Task: estimate the scalar-relativistic ωB97M-V result for a homonuclear pair of neutral zinc atoms in isolation (lowest electronic state found, head-on collision, by centre-of-mass energy) (remark: not checked against measurements).
Answer: minimum approach distance at an energy of 1 eV 2.172 angstrom, minimum approach distance at an energy of 3 eV 1.863 angstrom, minimum approach distance at an energy of 10 eV 1.541 angstrom, minimum approach distance at an energy of 30 eV 1.269 angstrom, minimum approach distance at an energy of 100 eV 1.007 angstrom and minimum approach distance at an energy of 300 eV 0.781 angstrom

Task: estimate the scalar-relativistic PBE0 result for an isolated pair of neutral B and Na atoms (lowest electronic state found, head-on collision, by centre-of-mass energy) (remark: not checked against measurements).
Answer: minimum approach distance at an energy of 1000 eV 0.2342 angstrom and minimum approach distance at an energy of 3000 eV 0.1268 angstrom